Computed values

Compound & Symmetry & System & Functional & Remark & Theoretical band gap [eV] & experiment \\
\hline
Sc2InN(001) surface & Cmcm & 11.2 Å thick film & HSE12 & - & 0.00 & - \\
Hf2TaS4Se2 & C2/m & atomically thin sheet, 2L & vdW-DF-cx & - & 0.00 & - \\
RuIr3(110) surface & P4/mmm & 7.6 Å thick film & r2SCAN meta-GGA & - & 0.00 & - \\
RbNaTlBi & - & (11-20) thin film, ~11 Å thick, indexed on the ordered crystal's axes, outermost Na replaced by In & HSE06 hybrid DFT & - & 0.68 & - \\
YbIr2 & Fd-3m & - & r2SCAN meta-GGA & 4f levels left out & 0.00 & - \\
La2O3 & R-3c & (0001) surface, 10.3 Å film & HSE06 hybrid DFT & - & 2.88 & bulk La2O3 (P-3m1): band gap = 5.7 eV \\
EuCl2(010) surface & Pnma & 6.6 Å thick film & HSE03 & - & 3.10 & - \\
Lu8O8H3F5 & R3m & - & DFT (PBEsol) & - & 4.09 & - \\
AuAlClBr3 & P1 & - & rVV10 & - & 1.88 & - \\
MoSi2 & - & (001) film, about 8 Å thick, with Al for the outermost Si & DFT-LDA & - & 0.00 & - \\
Pd4Ag & Immm & (010) surface, 7.8 Å film & HISS & - & 0.00 & - \\
NiCuIn4 & - & (101) thin film, ~7 Å slab cut parallel to the {111} planes of the cubic parent structure & HISS & - & 0.00 & - \\
ScZr4N5 & - & (110) thin film, thickness ≈ 10 Å, indexed as {210} in the underlying cubic cell, C substituted for the outermost N & HSE06 hybrid DFT & - & 0.00 & - \\
Co3RhAs4P4 & P1 & - & HSE06 hybrid DFT & - & 0.70 & - \\
Zr4Al(110) surface & I4/m & 9.9 Å thick film & HSE06 hybrid DFT & - & 0.00 & - \\
CrCu8(001) surface & I4/mmm & 5.4 Å thick film & HSE06 hybrid DFT & - & 0.00 & - \\